Calculated properties

| formula | symmetry | case | functional | remark | result |
|---|---|---|---|---|---|
| GaSiAsS | P3m1 | at 300 K | r²SCAN+rVV10 | - | cubic force at classical thermal amplitudes (% of harmonic) 16; four-phonon share of heat-carrying phonon scattering in per cent 10; off-diagonal contribution to lattice thermal conductivity in percent 0.00 |
| TeSe2 | R-3m | - | r²SCAN+rVV10 | - | heat of formation 0.01 eV atom⁻¹ |
| NiMgSiO₄ olivine | - | - | r²SCAN+U | without LO-TO splitting | highest Γ-point phonon frequency 982 cm⁻¹ |
| Pd₂V | No. 71 | Pd(3d) photoemission peak, reference: palladium, in space group 225 | r2SCAN | - | EB referred to the Fermi level 336.24 eV; XPS chemical shift 1.16 eV; initial-state term of the binding energy shift ΔEB 0.70 eV; final-state part of the XPS binding energy shift 0.46 eV |
| Ru₃SrO₉ | No. 11 | T = 300 K | r2SCAN | - | wavenumber below which modes carry 50% of the heat in a polycrystal with 100 nm grains 93 cm⁻¹; wavenumber below which modes carry 90% of the heat in a polycrystal with 100 nm grains 227 cm⁻¹ |
| CdCuAgGeSe₄ | No. 82 | - | r²SCAN+rVV10 | - | volume 24.3 Å3/atom |
| SbO₂F | No. 15 | - | HSE06 | - | high-frequency dielectric constant 3.43; refr. index 1.85; Δn 0.239; sub-bandgap reflectance 0.089; electronic polarizability αe 5.37 Å³ per formula unit |
| TaBaF₇ | No. 11 | T = 300 K | r2SCAN | - | cubic force at classical thermal amplitudes (% of harmonic) 16; four-phonon share of heat-carrying phonon scattering in per cent 35; off-diagonal contribution to lattice thermal conductivity in percent 40 |